Computed values

compound, space group, theory, formation energy [eV per atom]
CaZnPN, P4/nmm, r²SCAN, -0.69
CaAg3Al2, Cmmm, vdW-DF2, -0.28